DFT results

CH₃CH₂I* → C₂H₅* + I* on Ir(111) precovered with 2.9 CH₂CHCH₂/nm², 1.03 nm² surface supercell | optB88-vdW//rev-vdW-DF2 (remark: the same calculation in rev-vdW-DF2 missed its lab check on clean surfaces' barriers; the program warned about an electronic state; the layer rearranges into a higher form than its reference, and a lower one may exist) | transition-state energy relative to the adsorbed reactant 0.61 eV | activation barrier for the back reaction starting from separately adsorbed products 1.75 eV | ETS(covered) − ETS(clean), both relative to the gas phase 0.71 eV
vanadium aluminum carbide (No. 194), MAX phase, (0001)[11̄00] shear, other stresses relaxed | r²SCAN | d(V–Al) of the most stretched bond at shear strain γ = 0% 2.723 Å | d(V–Al) of the most stretched bond at shear strain γ = 1.4% 2.747 Å | d(V–Al) of the most stretched bond at shear strain γ = 3.5% 2.789 Å | d(V–Al) of the most stretched bond at shear strain γ = 7% 2.875 Å | d(V–Al) of the most stretched bond at shear strain γ = 8.8% 2.935 Å | d(V–Al) of the most stretched bond at shear strain γ = 10.5% 3.002 Å
α-Al₂O₃(0001) (hydroxylated, bridging OH: 15.3 nm⁻²), band of the bend of OH bonded to two Al (the 2nd highest in wavenumber of 4 such; one mode per cell) at the reacting site after the step O-SiMe3* + AlMe3 → O-AlMe2* + SiMe4 (earlier: SiMe3(NMe2) binds at O-H and loses NMe2 as HNMe2), 1.4 nm² supercell | PBEsol (remark: such values missed their lab check in r2SCAN+rVV10; the product may have lower forms) | harmonic frequency 842 cm^-1
polar orthorhombic (Pca21) HfO2 with Y on 12.5% of the cation sites and Mo on 6.25% of the cation sites, stress-free, one quasi-random Hf26Y4Mo2O64 cell, uniform polarization reversal with oxygen crossing the cation planes, through Pbcm | PBEsol (remark: the same calculation in r2SCAN+rVV10 missed its lab check; real films switch at far lower fields) | intrinsic Ec from the steepest slope of the path (forward) 19.3 MV/cm | intrinsic Ec from the steepest slope of the path (backward) 20.0 MV/cm
interstitial Cl in amorphous In-Ga-Zn oxide (In:Ga:Zn = 3:2:1), mean over sites | r²SCAN (remark: a learned potential made the glass; not checked against measurements; a lower hop is often missed; one hop doesn't show how mobile it is) | lowest Cl hopping barrier, q = -1 1.28 eV
hydroxylated monoclinic HfO₂(1̄11) surface (2.3 terminal OH/nm², 2.3 bridging OH/nm²), surface Hf atom (bonded to 6 O, and to N of the adsorbate; 1.5 Å below the adsorbate-free surface's top heavy atom; one of 2 alike) beside intact adsorbed Al(NMe2)3, coverage 0.76 × 10¹⁴ cm⁻² | r2SCAN ΔSCF on r2SCAN+rVV10 geometries (remark: its lab check passed, but had no case like this; its calibration, in a metal, may not carry over; less sure, as electrons probably drifted into a level that the hole pulls down; less sure for a transition metal in a compound) | Hf 4f7/2 core-level binding energy (CLBE, from the surface's pre-adsorption vacuum level, aligned to one measured peak) 21.34 eV
adsorbate-free Ru (0001) facet, C atom (bonded to 3 H and N; one of 4 alike) of intact adsorbed Mo(NtBu)2(NMe2)2, coverage 0.63 × 10¹⁴ cm⁻² | RPBE ΔSCF on r2SCAN+rVV10 geometries (remark: its lab check passed, but had no case like this; partly dissociated, with a bond stretched by over 18%) | C 1s binding energy (referenced to the Fermi level, calibrated to one measured line) 285.15 eV
Ni2Al3 (P-3m1), V on Ni's site, rich limits set by the pure elements or spontaneous vacancies, ignoring other compounds | RPBE on r2SCAN geometries (remark: not checked against measurements) | V impurity formation energy in the Ni-rich limit, referenced to bulk V 2.66 eV | V impurity formation energy in the Al-rich limit, referenced to bulk V 1.18 eV
amorphous InGaZnO_x (In/Ga/Zn molar ratio 4/1/1), In atom (bonded to 6 O; 3.72 Å from the defect) at interstitial H (charge -1; as H on metal; nearest metals Zn at 1.6 Å, In at 1.9 Å, Ga at 2.8 Å, In at 2.9 Å and Ga at 3.0 Å) | r²SCAN (remark: not checked against measurements; a learned potential made the glass; usually not the lowest form at this charge; includes a lasting rearrangement of the glass; without the cell's charged background, about 0.2 eV higher per unit of positive charge; with the core hole its sign may differ) | initial-state contribution to the In 1s binding energy shift from the average over In atoms in the defect-free film -0.63 eV | initial-state In 1s core-level binding energy shift relative to the same atom in the defect-free structure -0.04 eV
solid Sr(C5Me5)2(thf)2, molecular crystal in the C2/c structure, primitive cell of 4 formula units | r2SCAN+rVV10//rev-vdW-DF2 (remark: the same calculation in rev-vdW-DF2 missed its lab check on differences between like compounds; melting and decomposition are ignored) | log10(p_vap/Pa) at 25 °C -13.3 | log10(p_vap/Pa) at 225 °C -0.5 | log10(p_vap/Pa) at 275 °C 1.3 | log10(p_vap/Pa) at 325 °C 2.7 | sublimation point at 1 Torr 577 K
magnesium oxide (No. 225), vacant O site neighboring B at the Mg position, charge +3, atom: O with 1 B at 1.41 Å and 4 Mg at 2.18 to 2.26 Å, 1.4 Å from the defect | HSE06 ΔSCF on r2SCAN geometries (remark: such values missed their lab check) | binding-energy shift of the O 1s photoemission peak from its position in the defect-free material 3.17 eV
Ti2AlC (P63/mmc), interstitial Cl, under 1 bar of Cl2, if no compound forms | r²SCAN (remark: not checked against measurements) | log₁₀ ceq (dissolved Cl atoms per host atom, T = 100 °C) -15.3 | log₁₀ ceq (dissolved Cl atoms per host atom, T = 400 °C) -10.8 | log₁₀ ceq (dissolved Cl atoms per host atom, T = 800 °C) -8.7
Al3 Os2 (No. 139), freestanding [100]-oriented nanowire, 1.06 nm in diameter,, wire stoichiometry Al₁₂Os₈, 20 atoms in the 1D unit cell | PBEsol on rescaled r2SCAN geometries (remark: this method missed its lab check on elements' work functions) | work function Φ 4.31 eV
adsorbate-free Rh (111) facet, Cl atom (bonded to Ta, and to Rh of the surface; one of 2 alike) of intact adsorbed TaCl5, coverage 1.01 × 10¹⁴ cm⁻² | RPBE ΔSCF on r2SCAN+rVV10 geometries (remark: not checked against measurements) | ΔEB(Cl 2p3/2) + Φ(adsorbate-free surface), relative to the average over 5 Cl bonded to Ta in gaseous TaCl₅ -2.08 eV
bixbyite indium oxide (No. 206), F interstitial neighboring Ga at the In position, charge 0, spin 1/2, on the In site with 6 O at a mean 2.18 Å, about C1 symmetry, nucleus: In with 6 O at 2.13 to 2.24 Å, 4.47 Å from the atom with the most spin | r2SCAN on HSE06 geometries | quadrupolar coupling constant CQ of ¹¹⁵In 130 MHz | net unpaired spin inside the atomic Voronoi polyhedron 0.002 electrons
GaN(0001), with OH on three in four of the top Ga atoms and H2O on the rest, N atom (in C5H16NSi, which has no bond to the surface; bonded to H, 2 C and Si; donating an H bond to O) of reacted SiMe3(NMe2) (turned into C5H16NSi (with H from the slab, with no bond to the surface)), coverage 0.95 per nm² | r2SCAN on r2SCAN+rVV10 geometries (remark: the slab has an unscreened polarization field; the surface is metastable, as it has a lower form; other products may be lower) | ground-state Bader charge of N -1.45 e | final-state Bader charge of N, including the core-hole charge -1.32 e | Bader electron gain ΔN of the adsorbate in response to core ionization (overestimates the transferred charge) 0.11
amorphous In-Ga-Zn oxide (In:Ga:Zn = 3:1:1), O atom (bonded to 3 In and 1 Ga; to 3 In, 1 Ga and 1 Zn without the defect; 4.00 Å from the defect) at an O vacancy (charge 0; the missing O was bonded to 4 In; nearest metals In at 1.9 Å, In at 2.3 Å, In at 2.6 Å, In at 2.6 Å and In at 2.8 Å) | HSE06 on r2SCAN geometries (remark: such values missed their lab check; a learned potential made the glass; it may ionize in a larger cell) | oxygen-17 quadrupolar coupling C_Q 2.05 MHz
one adsorbed Nb atom on an Cu(110) substrate | transition-state theory on RPBE with r2SCAN+rVV10's prefactor (remark: the same calculation in r2SCAN+rVV10 missed its lab check on barriers; the adatom is metastable, as it's lower once it enters or rearranges the surface; functionals disagree on its spin) | adatom hop rate per path along the second-easiest diffusion direction at 25 °C 4.8e-16 s⁻¹ | adatom hop rate per path along the second-easiest diffusion direction at 100 °C 1.9e-10 s⁻¹ | adatom hop rate per path along the second-easiest diffusion direction at 250 °C 0.00047 s⁻¹ | adatom hop rate per path along the second-easiest diffusion direction at 400 °C 1.7 s⁻¹
wurtzite AlN (P63mc), B on Al's site next to Be on Al's site, charge -1, atom: Be with 4 N at 1.79 to 1.98 Å, part of the defect | r2SCAN ΔSCF (remark: such values missed their lab check, which had only other elements; functionals differ on Be's initial-state shifts) | initial-state term of ΔEB(Be 1s) (reference: Be on the Al site, defect charge -1) 0.15 eV | final-state contribution to the Be 1s core-level shift relative to Be on the Al site in charge state -1 0.00 eV
non-crystalline Ga-Zn oxide of metal composition Ga:Zn = 5:1, O atom (bonded to 1 Ga and 2 Zn; to 1 Ga and 3 Zn without the defect; 3.21 Å from the defect) at an O vacancy (charge +2; the missing O was bonded to 3 Ga; nearest metals Ga at 2.2 Å, Ga at 2.3 Å, Ga at 2.4 Å, Ga at 2.9 Å and Ga at 3.3 Å) | r²SCAN (remark: such values missed their lab check; a learned potential made the glass) | oxygen-17 quadrupolar coupling C_Q -4.06 MHz | asymmetry parameter η of the electric field gradient tensor 0.88
gas-phase dissociation Pt(CO)3(SMe2)⁺ → Pt(CO)3 + Me2S⁺ | ωB97M-V//ωB97X-D3(BJ) (remark: not checked against measurements) | 0 K dissociation energy 1.70 eV
Cl at the Σ11 (113)[1-10] symmetric tilt grain boundary in fcc Ag, one solute atom per 0.70 nm² | PBEsol (remark: only its sign in r2SCAN was checked against measurements) | Rice-Wang strengthening energy per solute atom (positive = strengthening, negative = embrittling), solute left at its as-cleaved site -1.75 eV
the reaction Ni(CH2CHCH2)2* → Ni(CH2CHCH2)* + CH2CHCH2* on Si-terminated NiSi2(111) precovered with 15.6 Si per nm², 1.15 nm² cell | rev-vdW-DF2 | breaking Ni-C bond distance at the TS 2.71 Å | magnitude of the TS imaginary frequency with the slab atoms held fixed 50 cm^-1 | q_ads(TS), net Bader charge -1.46 e | ZPE correction to Ea,fwd -0.02 eV
α-cristobalite SiO₂(101) slab bearing 4.9 single silanols (≡Si-OH) per square nanometer of surface, band of the antisymmetric C-H stretch of CH3 bonded to C (2 modes per cell) at the reacting site after the step O-H* + Hf(MeCp)2Me(OMe) → O-Hf(MeCp)Me(OMe)* + MeCpH, 1.6 nm² supercell | rev-vdW-DF2 (remark: the product may have lower forms) | ⟨d⟩ of the stretching bonds 1.102 Å